According to PBE0@PBE, a sheet of MoO2 has an ionization energy of 7.32 eV. At the GGA-PBE level, a sheet of HfZr2Se6 shows an ionization energy of 5.73 eV. According to WC, a sheet of CrOBr has an ionization energy of 5.16 eV. According to GGA-PBE, a sheet of MoTe2 has an ionization energy of 4.78 eV. According to PBEsol+SOC, a nanosheet of GaAlO₃ (remark: doubtful) has an ionization energy of 8.50 eV. At the HSE06 hybrid DFT level, a nanosheet of ordered InSe₀.₅S₀.₅ (remark: doubtful) shows an ionization energy of 6.07 eV. At the RPBE level, a nanosheet of HfSeTe (+3% biaxial strain in its plane) shows an ionization energy of 5.00 eV. At the r2SCAN meta-GGA level, a nanosheet of ordered GaSe₀.₂₅S₀.₇₅ (+1.6% uniaxial strain in its plane, at right angles to a shortest lattice vector, other dimensions held) (remark: doubtful) shows an ionization energy of 6.31 eV. At the HSE06 hybrid DFT level, a nanosheet of Sb₂Te₃ (antimony tritelluride) shows an ionization energy of 5.17 eV. At the r2SCAN meta-GGA level, a nanosheet of NiCl₂ (nickel dichloride) (-1.2% biaxial strain in its plane) shows an ionization energy of 7.22 eV. At the GGA-PBE level, a nanosheet of WTe₂ (tungsten telluride) (-1.5% biaxial strain in its plane) shows an ionization energy of 4.63 eV. According to r2SCAN meta-GGA, a sheet of CdSeMoO6 (+1.5% biaxial strain in its plane) has an ionization energy of 8.86 eV. According to GGA-PBE, a nanosheet of AuCl (gold monochloride) (+0.5% biaxial strain in its plane) has an ionization energy of 5.82 eV. At the HSEsol level, a nanosheet of P₂Se₃ (diphosphorus triselenide) shows an ionization energy of 5.98 eV. At the r2SCAN meta-GGA level, a sheet of Sc2Te3 shows an ionization energy of 5.69 eV. At the SCAN level, a nanosheet of BiSbTe₃ (+3% biaxial strain in its plane) shows an ionization energy of 5.43 eV. According to PBE0@PBE, a nanosheet of Bi₃SbSe₆ (+2% uniaxial strain in its plane, at right angles to a shortest lattice vector, other dimensions held) (remark: doubtful) has an ionization energy of 6.38 eV. According to LAK, a nanosheet of Sb₂S₃ (antimony(III) sulfide) has an ionization energy of 5.64 eV. At the HSE06@PBE level, a sheet of BiSbSe3 shows an ionization energy of 5.78 eV. According to HSEsol, a nanosheet of PtZrSnSe₆ (on the lattice of HfZrSnSe6) has an ionization energy of 6.36 eV. At the HSE06 hybrid DFT level, a nanosheet of BiSb₃Se₆ (remark: doubtful) shows an ionization energy of 5.65 eV. According to PBE+D3, a nanosheet of CdI₂ (cadmium(II) iodide) (+0.8% biaxial strain in its plane) has an ionization energy of 6.37 eV. According to GGA-PBEsol, a nanosheet of GaSe (gallium(II) selenide) has an ionization energy of 5.60 eV. At the PBE+D3(BJ) level, a nanosheet of ordered Bi₂S₁.₅Te₁.₅ (+1.6% biaxial strain in its plane) shows an ionization energy of 5.58 eV. According to DFT-LDA, a nanosheet of InSe (indium(II) selenide) (+1% biaxial strain in its plane) has an ionization energy of 5.61 eV. At the RPBE level, a nanosheet of GeSe (germanium monoselenide) shows an ionization energy of 4.05 eV. At the r2SCAN meta-GGA level, a nanosheet of WMoS₂Te₂ (+1% biaxial strain in its plane) shows an ionization energy of 5.28 eV. According to revPBE, a nanosheet of ZrTe₂O₈ has an ionization energy of 8.87 eV. At the GGA-PBEsol level, a nanosheet of SnS (tin(II) sulfide) shows an ionization energy of 4.45 eV. According to r2SCAN meta-GGA, a sheet of HfSnSSe3 has an ionization energy of 6.31 eV. According to GGA-PBEsol, a nanosheet of PbSnO₂ (+1.5% uniaxial strain along a shortest lattice vector) (remark: doubtful) has an ionization energy of 5.73 eV. According to HSEsol, a nanosheet of ordered W₀.₅Mo₀.₅Te₂ has an ionization energy of 5.17 eV.